Compound & Case & Functional & Distance from the W atom to its nearest neighbour, Ga (charge +2) [Å] & Distance from the W atom to its nearest neighbour, Ga (charge +1) [Å] & Distance from the W atom to its nearest neighbour, Ga (charge 0) [Å] \\
\hline
3C-GaP & W_i defect & DD-RSH-CAM & 2.53 & 2.51 & 2.50 \\
zinc-blende GaSb & W_i defect & HSE06 & 2.63 & 2.59 & 2.55 \\